r2SCAN on r2SCAN+rVV10 geometries predicts that a free-standing (110) slab of polar orthorhombic (Pca21) Hf$_{0.5}$Zr$_{0.5}$O$_{2}$ with 8 cation layers (polarization along c, alternating Hf and Zr planes, 3 O replaced by NH per 37 Å² cell on each surface) (remark: not checked against measurements; sensitive to the arrangement of H) has a magnitude of the difference between its faces' vacuum levels of 0.00 eV.